Calculated properties

1. rock salt ZnO with Na on 25% of the cation sites and Al on 25% of the cation sites, stress-free, one quasi-random Zn24Na12Al12O48 cell: r²SCAN+rVV10 Bader charge of Zn (average) 1.31 e, Bader charge of Al (average) 2.58 e, Bader charge of Na (average) 0.85 e, Bader charge of O (average) -1.51 e
2. w-ZnO with Na at 8.33% of the metal sites and charge-balancing vacancies at 4.17% of the O sites, fully relaxed, single Zn44Na4O46 SQS: r²SCAN+rVV10 Bader charge of Zn (average) 1.27 e, Bader charge of Na (average) 0.86 e, Bader charge of O (average) -1.29 e
3. (Na, In)-codoped w-ZnO with Na on 16.7% and In on 16.7% of cation sites, fully relaxed, single Zn32Na8In8O48 SQS: r²SCAN+rVV10 Bader charge of Zn (average) 1.28 e, Bader charge of Na (average) 0.86 e, Bader charge of In (average) 1.83 e, Bader charge of O (average) -1.30 e
4. rock salt ZnO with Se on 8.33% of the anion sites, fully relaxed Zn48O44Se4 supercell: r²SCAN+rVV10 Bader charge of Zn (average) 1.29 e, Bader charge of O (average) -1.33 e, Bader charge of Se (average) -0.88 e